Calculated properties

1. CoAgAl2 intermetallic (space group P4mm): PBE (remark: doubtful: it includes the strain energy of another functional's geometry) formation energy per atom -0.11 eV atom⁻¹
2. ordered ZrGe0.5Si0.5O4 (space group I-4): PBEsol (remark: doubtful: it includes the strain energy of another functional's geometry) formation energy per atom -2.89 eV atom⁻¹
3. tin arsenide Sn4As3 (space group R-3m): r²SCAN (remark: doubtful: it includes the strain energy of another functional's geometry) formation energy per atom -0.05 eV atom⁻¹
4. ordered Hf0.125Zr0.875O2 (space group P1): LDA (remark: doubtful: it includes the strain energy of another functional's geometry) formation energy per atom -3.86 eV atom⁻¹
5. CuRh3 (space group Pm-3m): PBE formation energy per atom 0.10 eV atom⁻¹
6. ordered CdS0.5Se0.5 (space group P4/mmm): r²SCAN formation energy per atom -0.69 eV atom⁻¹
7. SnGeSb2Te5 (space group Cm): PBEsol formation energy per atom -0.10 eV atom⁻¹
8. Sr3Ca4La intermetallic (space group Im-3m): PET-OMAD-S (machine-learned potential) formation energy per atom 0.09 eV atom⁻¹
9. β-AlGaO3 (space group C2/m): MACE-MPA-0 (machine-learned potential) formation energy per atom -2.57 eV atom⁻¹
10. cesium lithium gold sulfide CsLi2AuS2 (space group C2/m): LDA (remark: doubtful: it includes the strain energy of another functional's geometry) formation energy per atom -0.92 eV atom⁻¹
11. ordered InP0.25Sb0.5As0.25 (space group Pm): PET-OMat-S (machine-learned potential) formation energy per atom -0.15 eV atom⁻¹
12. TiO2 (space group P3221): revPBE (remark: doubtful: it includes the strain energy of another functional's geometry) formation energy per atom -2.94 eV atom⁻¹; vs measured: TiO2 (phase not stated): formation enthalpy -944 kJ/mol (298 K)
13. L12 Ni3Fe (space group Pm-3m): vdW-DF-cx (remark: doubtful: it includes the strain energy of another functional's geometry) formation energy per atom -0.07 eV atom⁻¹
14. Sn14GeC (space group F-43m): LDA formation energy per atom 0.23 eV atom⁻¹
15. ordered Sn1.5Ge0.5SiN4 (space group Pm): PBE+D3(BJ) (remark: doubtful: it includes the strain energy of another functional's geometry) formation energy per atom -0.21 eV atom⁻¹
16. Cs2CdHgCl6 (space group Fm-3m): RPBE formation energy per atom -1.63 eV atom⁻¹
17. ordered CdS0.25Se0.75 (space group Cm): PBE formation energy per atom -0.62 eV atom⁻¹
18. TiSnS4, sheet: PET-MAD-S 1.6 (machine-learned potential) formation energy per atom -0.98 eV atom⁻¹
19. barium sulfide BaS (space group P6_3/mmc): WC (remark: doubtful: it includes the strain energy of another functional's geometry) formation energy per atom -2.21 eV atom⁻¹; vs measured: BaS (NaCl type, Fm-3m): formation enthalpy -443.5 kJ/mol (298 K)
20. Cu5Ag3 intermetallic (space group I4/mmm): WC formation energy per atom 0.13 eV atom⁻¹
21. A15 Ta3Sb: WC (remark: doubtful: it includes the strain energy of another functional's geometry) formation energy per atom -0.13 eV atom⁻¹
22. Li3Ga2 (space group R-3m): LDA (remark: doubtful: it includes the strain energy of another functional's geometry) formation energy per atom -0.37 eV atom⁻¹
23. Lu2Zn17 intermetallic (space group R-3m): LDA (remark: doubtful: it includes the strain energy of another functional's geometry) formation energy per atom -0.21 eV atom⁻¹
24. LaAc3 (space group Pm-3m): r²SCAN formation energy per atom 0.01 eV atom⁻¹